## Zn at the (10-11)[1-210] symmetric tilt grain boundary in hcp Ru, substituting for Ru 1.9 Å from the boundary plane, one solute atom per 0.66 nm²
r2SCAN meta-GGA results
remark: this method missed its lab check
E_seg vs. substitutional solute in bulk Ru (E_seg < 0: segregation favored): -0.21 eV